gaseous ZrCl4(C2H4) (name: tetrachloro(ethylene)zirconium) was studied in ωB97X-D3(BJ), where its largest angle subtended at Zr by two Cl atoms equals 118 deg. Within optB88-vdW//r2SCAN+rVV10, an inhibitor layer of butanethiol (bound by BuSH + NH2* → C4H9S* + NH3) on non-crystalline Si₃N₄ with 4.3 surface NH₂ and 4.3 surface NH per square nanometer (1.16 nm² supercell) (remark: r2SCAN+rVV10 missed its lab check on layers' densities and losses; one patch of a glass that a learned potential made; the slab has a lower form; this layer may not form) is found to have a saturation uptake per unit area, until sites run out or further molecules gain over 0.5 eV less than the first of 3.4 molecules per nm². Boron at an interstitial site in titanium disilicide (TiSi₂) (Fddd) (most favorable B site, 4 Si + 2 Ti coordination, μ_B = μ(α-rhombohedral B)) was studied in PBEsol on rescaled r2SCAN geometries (remark: not checked against measurements), where its dissolution energy neglecting zero-point vibrations equals 0.62 eV. A Zn atom (bonded to 4 O; 2.76 Å from the defect) at interstitial H (charge -1; as H on metal; nearest metals In at 1.8 Å, Zn at 1.9 Å, In at 2.7 Å, Zn at 2.8 Å and Zn at 3.6 Å) in amorphous In-Ga-Zn oxide (In:Ga:Zn = 5:1:3) was studied in r2SCAN meta-GGA (remark: such values missed their lab check; a learned potential made the glass; usually not the lowest form at this charge; the sign means little, as η is near 1), where its ⁶⁷Zn NMR quadrupolar coupling parameter C_Q equals -25.7 MHz and its η (EFG) equals 0.95. Within rev-vdW-DF2//r2SCAN+rVV10, the reaction H* + H* → H2(g) (recombinative desorption) at an adatom and the nearest rest atom (Si-H and Si-H) on Si(111)-2×2 with adatoms, otherwise clean (1.54 nm² surface cell) (remark: not checked against measurements) is found to have an E_rxn to fully separated products of 1.45 eV, an E_rxn, adsorbed final state, no desorption of 1.40 eV and a desorption energy E_des (gaseous product) of 0.05 eV. Within ωB97X-D3(BJ), gaseous SeI2⁻ (doublet, anion of: selenium diiodide) is found to have a zero-point energy of 0.021 eV. Within transition-state theory on ωB97M-V//r2SCAN+rVV10, the reaction OH* + aniline → NHPh* + H2O on methylated a-SiO₂ (SiOCH model) with 2.8 Si-CH₃ and 1.4 OH per nm² (in-plane cell area 1.45 nm², pressure of the gas 10 Pa) (remark: r2SCAN+rVV10 missed its lab check on sticking probabilities; one patch of a glass that a learned potential made; the slab may have a lower form; with estimated vibrations) is found to have a log10 of the net rate per site in s⁻¹ at 150 °C, for this reaction in the absence of competing ones of -11.2, a log10 of the net rate per site in s⁻¹ at 250 °C, for this reaction in the absence of competing ones of -9.4, a log10 of the net rate per site in s⁻¹ at 350 °C, for this reaction in the absence of competing ones of -8.1 and a log10 of the net rate per site in s⁻¹ at 450 °C, for this reaction in the absence of competing ones of -7.2. Within r2SCAN+rVV10//rev-vdW-DF2, HCHO adsorbed on Si-terminated Mo5Si3(110) (remark: the same calculation in rev-vdW-DF2 missed its lab check) is found to have an E_ads (negative if bound) of -2.13 eV and a formation energy relative to CH₄(g), H₂O(g) and H₂(g) of 0.48 eV. Within ωB97M-V//ωB97X-D3(BJ), gaseous Nb(NtBu)Br2⁻ (triplet, anion of: dibromo(tert-butylimido)niobium) (remark: the singlet is spin-contaminated, so the true gap may differ much) is found to have a singlet energy relative to the triplet (without ZPE) of 0.15 eV. Within r2SCAN on r2SCAN+rVV10 geometries, a surface O atom (bonded to H and 2 Al, and to Hf of the adsorbate; donating an H bond to O; 1.3 Å below the adsorbate-free surface's top heavy atom) beside intact adsorbed HfI4 on OH-terminated amorphous Al₂O₃ (7.2 OH nm⁻²) (0.90 nm⁻² coverage) (remark: one small patch, and a learned potential made the glass; the surface is metastable, as it has a lower form; a bond of the surface opens) is found to have an O Bader charge (ground state) of -1.55 e and a Bader atomic charge q(O) in the core-hole final state, hole charge counted of -0.97 e. S solute atom at an O lattice site near the I1 SF on (0001) of zinc oxide (ZnO) (P6₃mc) (net charge 0 e) was studied in PBEsol on r2SCAN geometries (remark: not checked against measurements), where its E_seg at the site nearest the fault plane, negative for binding equals -0.038 eV and its E_seg at the most stable site near the fault, negative for binding equals -0.040 eV. Within RPBE//rev-vdW-DF2, the reaction AlH2(N(CH3)2)* → AlH(N(CH3)2)* + H* on Al-terminated θ-CuAl2(001) (remark: this method puts whole depositions too far uphill) is found to have a ΔE of reaction with adsorbates at infinite separation of 0.16 eV. Within r2SCAN on r2SCAN+rVV10 geometries, an S atom (in F3S; bonded to 3 F, and to N of the surface) of reacted SF6 (split into F3S (on N) and 3 × F (on Al)) on clean AlN(101̄0) slab (1.08 nm⁻² coverage) (remark: other products may be lower) is found to have a S Bader charge (ground state) of 3.69 e. Tricarbonyl(1,3-cyclohexadiene)ruthenium adsorbed on amorphous Ta₂O₅ surface with an OH density of 4.7 nm⁻² (1.27 nm² supercell) was studied in r2SCAN+rVV10 (remark: not checked against measurements; one patch of a glass that a learned potential made; the slab has a lower form), where its molecular adsorption energy (negative if bound) equals -1.11 eV. Within HSE06 on r2SCAN geometries, an In atom (neighbours O at 2.06, 2.10, 2.15 and 2.16 Å; nearest metal Zn at 2.91 Å; 1.86 Å from the defect) at an O vacancy holding one H (charge 0; as H on metal; the missing O was bonded to 1 In and 2 Zn; nearest metals Zn at 1.8 Å, In at 1.9 Å, Zn at 2.1 Å, Zn at 2.5 Å and Zn at 3.2 Å) in low-density non-crystalline InGaZnO₄ (mass density 5.24 g/cm³) (remark: not checked against measurements; a learned potential made the glass; this method's Ga and In couplings were 30 to 70% too small in two measured radicals; the isotropic part lacks core polarization; this form is never the stable one in HSE06) is found to have a ¹¹⁵In isotropic hyperfine coupling constant of 1049 MHz, a smallest-magnitude eigenvalue of the In-115 hyperfine matrix of 993 MHz, a second-strongest principal hyperfine coupling to the indium-115 nucleus of 1000 MHz and a ¹¹⁵In hyperfine interaction along the principal axis of strongest coupling of 1155 MHz. The reaction O-H* + GaMe3 → O-GaMe2* + CH4 (first ligand exchange) on hydroxylated monoclinic ZrO₂(1̄11) surface with a bridging OH density of 4.5 nm⁻² (1.33 nm² surface cell) was studied in HSE06-D3(BJ)//r2SCAN+rVV10 (remark: not checked against measurements), where its reactant adsorption energy (negative if bound) equals -1.50 eV, its reaction energy after desorption of the gaseous product, relative to the separated reactants equals -1.12 eV, its reaction energy ΔE, separated reactants → separated products, at the most favorable site found equals -2.12 eV, its reaction energy excluding product desorption (separated reactants to adsorbed products) equals -1.40 eV and its desorption energy E_des (gaseous product) equals 0.29 eV.